Calculated properties

Calculations on AgSbS2 (space group Pnma) with MACE-MPA-0+D3(BJ) (machine-learned potential) (remark: without LO-TO splitting) yield a highest-frequency Γ mode without LO–TO splitting of 321 cm^-1.

With PET-OMat-S (machine-learned potential), we obtain for Sc$_2$MnRh$_3$ (space group #65) (remark: without LO-TO splitting) a highest-frequency Γ mode without LO–TO splitting of 259 cm^-1.

Calculations on Ga$_3$AlBAs$_5$ (space group #160) with GFN1-xTB (tight binding) (remark: without LO-TO splitting) yield a highest-frequency Γ mode without LO–TO splitting of 601 cm^-1.

Calculations on Tl2Cu2SnSe4 (space group C2/m) with SevenNet-0 (machine-learned potential) (remark: without LO-TO splitting) yield a highest-frequency Γ mode without LO–TO splitting of 148 cm^-1.

With HSE06 hybrid DFT, we obtain for IrCu (space group #221) (remark: without LO-TO splitting) a highest-frequency Γ mode without LO–TO splitting of 244 cm^-1.

With DFT (PBEsol), we obtain for Mg$_2$Cd$_2$ZnS$_5$ (space group #44) (remark: without LO-TO splitting) a highest-frequency Γ mode without LO–TO splitting of 396 cm^-1.

With DFT (PBEsol), we obtain for NaCrTe$_2$ (space group #164) (remark: without LO-TO splitting) a highest-frequency Γ mode without LO–TO splitting of 229 cm^-1.

With PET-OMAD-S (machine-learned potential), we obtain for Zr$_5$Sn$_2$C$_3$ (space group #166) (remark: without LO-TO splitting) a highest-frequency Γ mode without LO–TO splitting of 580 cm^-1.

With DFT (PBEsol), we obtain for MgZnInAl$_2$ (space group #107) (remark: without LO-TO splitting) a highest-frequency Γ mode without LO–TO splitting of 290 cm^-1.

Calculations on Ba2Y2Si2O (space group I4/mmm) with MACE-MPA-0+D3(BJ) (machine-learned potential) (remark: without LO-TO splitting) yield a highest-frequency Γ mode without LO–TO splitting of 371 cm^-1.

Calculations on Rb$_3$AlF$_6$ (space group #139) with PET-MAD-S 1.6 (machine-learned potential) (remark: without LO-TO splitting) yield a highest-frequency Γ mode without LO–TO splitting of 631 cm^-1.

With r2SCAN meta-GGA, we obtain for Co$_{15}$AgSn$_4$ (space group #123) (remark: doubtful; without LO-TO splitting) a highest-frequency Γ mode without LO–TO splitting of 246 cm^-1.

With MACE-MPA-0 (machine-learned potential), we obtain for Fe$_3$B (space group #121) (remark: without LO-TO splitting) a highest-frequency Γ mode without LO–TO splitting of 510 cm^-1.

With MACE-MPA-0 (machine-learned potential), we obtain for Ga2AlAs3 (space group Cmc21) (Cmc21 order with 33% unlike pairs) (remark: without LO-TO splitting) a highest-frequency Γ mode without LO–TO splitting of 330 cm^-1.

Calculations on HgZn$_2$S$_2$Se (space group #160) with Stillinger-Weber (force field) (remark: without LO-TO splitting) yield a highest-frequency Γ mode without LO–TO splitting of 451 cm^-1.

Calculations on Au$_4$Co$_3$IrTe$_8$ (space group #166) with SevenNet-l3i5 (machine-learned potential) (remark: without LO-TO splitting) yield a highest-frequency Γ mode without LO–TO splitting of 234 cm^-1.

Calculations on Sc5AgSe8 (space group I-4) with PET-MAD-S 1.6 (machine-learned potential) (remark: without LO-TO splitting) yield a highest-frequency Γ mode without LO–TO splitting of 308 cm^-1.

With SevenNet-l3i5 (machine-learned potential), we obtain for Sn2Ge3STe4 (space group C2/m) (remark: without LO-TO splitting) a highest-frequency Γ mode without LO–TO splitting of 170 cm^-1.

Calculations on Cd$_4$Zn$_4$Se$_7$Te (space group #156) with MACE-MPA-0+D3(BJ) (machine-learned potential) (remark: without LO-TO splitting) yield a highest-frequency Γ mode without LO–TO splitting of 228 cm^-1.

With SevenNet-l3i5 (machine-learned potential), we obtain for ReCr$_5$ (space group #65) (remark: without LO-TO splitting) a highest-frequency Γ mode without LO–TO splitting of 292 cm^-1.

Calculations on LaPd$_4$Zn (space group #216) with SevenNet-0 (machine-learned potential) (remark: without LO-TO splitting) yield a highest-frequency Γ mode without LO–TO splitting of 261 cm^-1.

With DFT (PBEsol), we obtain for Ca$_2$NbO$_4$ (space group #139) (remark: without LO-TO splitting) a highest-frequency Γ mode without LO–TO splitting of 687 cm^-1.

Calculations on KCaPO$_4$ (space group #14) with DFT (PBEsol) (remark: without LO-TO splitting) yield a highest-frequency Γ mode without LO–TO splitting of 1102 cm^-1.

With PET-OMat-S (machine-learned potential), we obtain for Mn$_2$Ta$_2$CSi$_2$ (space group #139) (remark: without LO-TO splitting) a highest-frequency Γ mode without LO–TO splitting of 727 cm^-1.